First-principles data

Formula	Symmetry	System	Functional	Remark	Specific surface energy [J/m²]
MgZr3Pt2PdAl2	Amm2	(010) surface, 18.6 Å film	hybrid DFT (HSE06)	doubtful: it includes the strain energy of another functional's geometry	2.20
CaLaSi2	No. 63	(001) surface, 9.8 Å film	DFT (r2SCAN)	-	1.03